1. pristine W(110), reaction [C4H11O3Si]H* + HfCp(NMe2)3 → [C4H11O3Si]Hf(C5H5)(NMe2)2* + HNMe2 (HfCp(NMe2)3 = (cyclopentadienyl)tris(dimethylamido)hafnium) at a full inhibitor layer of butyltrihydroxysilane (bound by Si(nBu)(OH)3 → SiC4H11O3* + ½ H2; 5.4 per nm²), 10 Pa gas pressure, 1.48 nm² cell: transition-state theory on optB88-vdW//r2SCAN+rVV10 (remark: not checked against measurements; from a constrained structure, not a true saddle; the final products' energy is unknown; with estimated vibrations) log10 of the net turnover frequency in s⁻¹ at 150 °C, neglecting competing reactions -60.8, log10 of the net turnover frequency in s⁻¹ at 250 °C, neglecting competing reactions -50.5, log10 of the net turnover frequency in s⁻¹ at 350 °C, neglecting competing reactions -43.5
2. amorphous WO3 with 4.1 OH per nm² (a model of tungsten's native oxide), carrying the product of MoO2(acac)2 → MoO2(acac)* + acac*, reaction MoO2(acac)* + H2 → (MoO2(acac)·H2)* (with its H-H bond parted), 1.46 nm² cell, gas at 10 Pa: transition-state theory on rev-vdW-DF2//r2SCAN+rVV10 (remark: not checked against measurements; a spin crossing wasn't calculated; one patch of a glass that a learned potential made; other bonds change too; the path was followed in a higher electronic state; the precursor's own reaction is doubtful; with estimated vibrations) log10 of the net turnover frequency in s⁻¹ at 150 °C, neglecting competing reactions -16.0, log10 of the net turnover frequency in s⁻¹ at 250 °C, neglecting competing reactions -13.0, log10 of the net turnover frequency in s⁻¹ at 350 °C, neglecting competing reactions -12.6, log10 of the net turnover frequency in s⁻¹ at 450 °C, neglecting competing reactions -12.4
3. bare Ru(0001), reaction Al(iBu)3 → Al(iBu)2* + iBu* (Al(iBu)3 = triisobutylaluminium) at a full inhibitor layer of butanethiol (bound by BuSH → C4H9S* + ½ H2; 5.7 per nm²), 1.57 nm² cell, gas at 10 Pa: transition-state theory on rev-vdW-DF2//r2SCAN+rVV10 (remark: not checked against measurements; a surface atom is drawn up, over an unknown barrier; from a constrained structure, not a true saddle; the final products' energy is unknown; the top may be a constrained point on the way into the layer; with estimated vibrations) log10 of the net turnover frequency in s⁻¹ at 150 °C, neglecting competing reactions -82.5, log10 of the net turnover frequency in s⁻¹ at 250 °C, neglecting competing reactions -67.2, log10 of the net turnover frequency in s⁻¹ at 350 °C, neglecting competing reactions -56.8
4. F-terminated amorphous HfO2 (6.7 F nm⁻²), reaction Ru(tmm)(CO)3 → Ru(tmm)(CO)2* + CO (Ru(tmm)(CO)3 = tricarbonyl(trimethylenemethane)ruthenium), 10 Pa gas pressure, 1.19 nm² cell: transition-state theory on ωB97M-V//r2SCAN+rVV10 (remark: r2SCAN+rVV10 missed its lab check on sticking probabilities; one patch of a glass that a learned potential made; the slab has a lower form) log10 of the net turnover frequency in s⁻¹ at 150 °C, neglecting competing reactions -10.7, log10 of the net turnover frequency in s⁻¹ at 250 °C, neglecting competing reactions -8.9, log10 of the net turnover frequency in s⁻¹ at 350 °C, neglecting competing reactions -7.6, log10 of the net turnover frequency in s⁻¹ at 450 °C, neglecting competing reactions -6.6
5. pristine Cu(100), reaction [C4H9S]* + Ru(EtCp)2 → EtCp* + [C4H9S]Ru(EtCp) (Ru(EtCp)2 = bis(ethylcyclopentadienyl)ruthenium) at a full inhibitor layer of butanethiol (bound by BuSH → C4H9S* + ½ H2; 5.9 per nm²), less one molecule per cell,, 10 Pa gas pressure, 1.01 nm² cell: transition-state theory on rev-vdW-DF2//r2SCAN+rVV10 (remark: not checked against measurements; a higher saddle may lie on the way; an inhibitor lifts off the surface, over an unknown barrier; crowded by its periodic images; from a constrained structure, not a true saddle; includes a rearrangement of the surface; the reference layer relaxed to a lower form; the separated products may be too high; the top may be a constrained point on the way into the layer; with estimated vibrations) log10 of the net turnover frequency in s⁻¹ at 150 °C, neglecting competing reactions -33.6, log10 of the net turnover frequency in s⁻¹ at 250 °C, neglecting competing reactions -27.4, log10 of the net turnover frequency in s⁻¹ at 350 °C, neglecting competing reactions -23.1
6. amorphous Al2O3 with 7.2 OH per nm², reaction [C2H3O2]* + Mo(PhEt)2 → [C2H3O2]Mo(PhEt)* + PhEt (Mo(PhEt)2 = bis(ethylbenzene)molybdenum) at a full inhibitor layer of acetic acid (bound by AcOH + OH* → C2H3O2* + H2O; 5.4 per nm²), less one molecule per cell,, 1.11 nm² cell, gas at 10 Pa: transition-state theory on optB88-vdW//r2SCAN+rVV10 (remark: not checked against measurements; a higher saddle may lie on the way; an unconfirmed saddle; one patch of a glass that a learned potential made; the reference layer relaxed to a lower form; the slab has a lower form; with estimated vibrations) log10 of the net turnover frequency in s⁻¹ at 150 °C, neglecting competing reactions -8.1, log10 of the net turnover frequency in s⁻¹ at 250 °C, neglecting competing reactions -6.8
7. pristine Mo(110), reaction AlCl3 → AlCl3* (between the inhibitors) at a full inhibitor layer of butanethiol (bound by BuSH → C4H9S* + ½ H2; 5.9 per nm²), less one molecule per cell,, 10 Pa gas pressure, 1.54 nm² cell: transition-state theory on optB88-vdW//r2SCAN+rVV10 (remark: not checked against measurements; from a constrained structure, not a true saddle; the top may be a constrained point on the way into the layer; with estimated vibrations) log10 of the net turnover frequency in s⁻¹ at 150 °C, neglecting competing reactions 0.0, log10 of the net turnover frequency in s⁻¹ at 250 °C, neglecting competing reactions 0.0, log10 of the net turnover frequency in s⁻¹ at 350 °C, neglecting competing reactions 0.0
8. clean TiN(100), reaction [C4H9S]* + Ru(cymene)(chd) → [C4H9S]Ru(cymene)* + chd (Ru(cymene)(chd) = (1,3-cyclohexadiene)(p-cymene)ruthenium) at a full inhibitor layer of butanethiol (bound by BuSH → C4H9S* + ½ H2; 5.6 per nm²), less one molecule per cell,, 10 Pa gas pressure, 1.78 nm² cell: transition-state theory on optB88-vdW//r2SCAN+rVV10 (remark: not checked against measurements; from a constrained structure, not a true saddle; its electronic state is in doubt; the final products' energy is unknown; the reference layer relaxed to a lower form; with estimated vibrations) log10 of the net turnover frequency in s⁻¹ at 150 °C, neglecting competing reactions -43.3, log10 of the net turnover frequency in s⁻¹ at 250 °C, neglecting competing reactions -35.5, log10 of the net turnover frequency in s⁻¹ at 350 °C, neglecting competing reactions -30.2
9. monoclinic ZrO2(-111) terminated by 4.5 bridging OH per nm² and carrying the product of the step O-H* + MoO2Br2 → O-MoO2Br* + HBr, reaction MoO2Br* + H2 → MoHO2* + HBr, 10 Pa gas pressure, 1.33 nm² cell: transition-state theory on rev-vdW-DF2//r2SCAN+rVV10 (remark: not checked against measurements; the adsorbed and transition states count from slightly different forms of the surface; the reference surface relaxed to a lower form) log10 of the net turnover frequency in s⁻¹ at 150 °C, neglecting competing reactions -15.6, log10 of the net turnover frequency in s⁻¹ at 250 °C, neglecting competing reactions -12.1, log10 of the net turnover frequency in s⁻¹ at 350 °C, neglecting competing reactions -9.8, log10 of the net turnover frequency in s⁻¹ at 450 °C, neglecting competing reactions -8.1
10. non-crystalline SiO2 with 4.1 surface OH groups per square nanometer, reaction CoCp(CO)2 → Co(C5H5)(CO)* + CO (CoCp(CO)2 = dicarbonyl(cyclopentadienyl)cobalt) at a full inhibitor layer of bis(dimethylamino)dimethylsilane (bound by SiMe2(NMe2)2 + H* → SiC4H12N* + C2H7N; 2.1 per nm²), 10 Pa gas pressure, 1.45 nm² cell: transition-state theory on HSE06-D3(BJ)//r2SCAN+rVV10 (remark: not checked against measurements; its electronic state is in doubt; one patch of a glass that a learned potential made; the slab has a lower form; with estimated vibrations) log10 of the net turnover frequency in s⁻¹ at 150 °C, neglecting competing reactions -17.2, log10 of the net turnover frequency in s⁻¹ at 250 °C, neglecting competing reactions -13.9, log10 of the net turnover frequency in s⁻¹ at 350 °C, neglecting competing reactions -11.7
11. native oxide of Co metal (wurtzite CoO(0001) model, 5.7 bridging OH groups per nm²), reaction O-[C6H11]* + MoO2Cl2 → O-MoOCl2(O[C6H11])* at a full inhibitor layer of 3-hexyne (bound by hexyne + H* → C6H11*; 2.8 per nm²), 10 Pa gas pressure, 1.40 nm² cell: transition-state theory on rev-vdW-DF2//r2SCAN+rVV10 (remark: not checked against measurements; an unconfirmed saddle; its electronic state is in doubt; the product can fall back, so it assumes a further step that takes 1 s; this method nearly closes the oxide's gap; with estimated vibrations) log10 of the net turnover frequency in s⁻¹ at 250 °C, neglecting competing reactions -12.8, log10 of the net turnover frequency in s⁻¹ at 400 °C, neglecting competing reactions -12.9, log10 of the net turnover frequency in s⁻¹ at 550 °C, neglecting competing reactions -12.9
12. Cu2O(100) with 5.6 bridging OH per nm² (a model of copper's native oxide), carrying the product of O-H* + Mo(NtBu)2(NMe2)2 → O-Mo(NtBu)2(NMe2)* + HNMe2, reaction Mo(NtBu)2(NMe2)* + H2 → MoH(NtBu)2* + HNMe2, 10 Pa gas pressure, 1.43 nm² cell: transition-state theory on rev-vdW-DF2//r2SCAN+rVV10 (remark: not checked against measurements; a higher saddle may lie on the way; an approximate top, which may be no true saddle) log10 of the net turnover frequency in s⁻¹ at 150 °C, neglecting competing reactions -7.7, log10 of the net turnover frequency in s⁻¹ at 250 °C, neglecting competing reactions -5.8, log10 of the net turnover frequency in s⁻¹ at 350 °C, neglecting competing reactions -4.5, log10 of the net turnover frequency in s⁻¹ at 450 °C, neglecting competing reactions -3.5
13. amorphous MoO3 with 4.1 OH per nm² (a model of molybdenum's native oxide), reaction Ru(EtCp)(dmpd) → RuC14H20* (in which its Ru-C bond parts; Ru(EtCp)(dmpd) = (2,4-dimethylpentadienyl)(ethylcyclopentadienyl)ruthenium), 1.46 nm² cell, gas at 10 Pa: transition-state theory on r2SCAN+rVV10 (remark: this method missed its lab check on sticking probabilities; a spin crossing wasn't calculated; an approximate top, which may be no true saddle; an electron probably moves on adsorption; its electronic state is in doubt; one patch of a glass that a learned potential made; the adsorbed molecule is an ion; the path was followed in a higher electronic state; the product can fall back, so it assumes a further step that takes 1 s; with estimated vibrations) log10 of the net turnover frequency in s⁻¹ at 150 °C, neglecting competing reactions -0.3, log10 of the net turnover frequency in s⁻¹ at 250 °C, neglecting competing reactions -0.4, log10 of the net turnover frequency in s⁻¹ at 350 °C, neglecting competing reactions -1.1, log10 of the net turnover frequency in s⁻¹ at 450 °C, neglecting competing reactions -2.8
14. pristine Pt(111), reaction Hf(NMe2)4 → C8H23HfN4* + H* (by C-H scission; Hf(NMe2)4 = tetrakis(dimethylamido)hafnium) at a full inhibitor layer of pyridine (bound by pyridine → C5H4N* + ½ H2; 4.2 per nm²), 10 Pa gas pressure, 1.67 nm² cell: transition-state theory on r2SCAN+rVV10 (remark: not checked against measurements; a product has no bond to the surface, and might desorb; assumes that the H is carried off; no saddle was found; the inhibitors move aside, over an unknown barrier; the products lie above the transition state; with estimated vibrations) log10 of the net turnover frequency in s⁻¹ at 150 °C, neglecting competing reactions -13.7, log10 of the net turnover frequency in s⁻¹ at 250 °C, neglecting competing reactions -12.0, log10 of the net turnover frequency in s⁻¹ at 350 °C, neglecting competing reactions -10.8
15. Si0.5Ge0.5(100) whose mixed Si-Ge dimers bear OH on Si and H on Ge, on alternating sides of the row, reaction O-[C3H9Si]* + Hf(NMe2)4 → O-Hf(NMe2)3* + [C3H9Si]NMe2 (Hf(NMe2)4 = tetrakis(dimethylamido)hafnium) at a full inhibitor layer of (dimethylamino)trimethylsilane (bound by SiMe3(NMe2) + H* → SiC3H9* + C2H7N; 3.3 per nm²), 10 Pa gas pressure, 1.22 nm² cell: transition-state theory on HSE06-D3(BJ)//r2SCAN+rVV10 (remark: not checked against measurements; from a constrained structure, not a true saddle; one random arrangement of the alloy; the final products' energy is unknown; with estimated vibrations) log10 of the net turnover frequency in s⁻¹ at 150 °C, neglecting competing reactions -40.5, log10 of the net turnover frequency in s⁻¹ at 250 °C, neglecting competing reactions -34.0, log10 of the net turnover frequency in s⁻¹ at 350 °C, neglecting competing reactions -29.6
16. β-Si3N4(0001) (surface groups per nm²: 6.0 Si-H, 6.0 NH), reaction N-H* + HfCp(NMe2)3 → N-Hf(C5H5)(NMe2)2* + HNMe2 (HfCp(NMe2)3 = (cyclopentadienyl)tris(dimethylamido)hafnium), 10 Pa gas pressure, 1.50 nm² cell: transition-state theory on HSE06-D3(BJ)//r2SCAN+rVV10 (remark: r2SCAN+rVV10 missed its lab check on sticking probabilities) log10 of the net turnover frequency in s⁻¹ at 150 °C, neglecting competing reactions -14.2, log10 of the net turnover frequency in s⁻¹ at 250 °C, neglecting competing reactions -12.6, log10 of the net turnover frequency in s⁻¹ at 350 °C, neglecting competing reactions -11.4, log10 of the net turnover frequency in s⁻¹ at 450 °C, neglecting competing reactions -10.6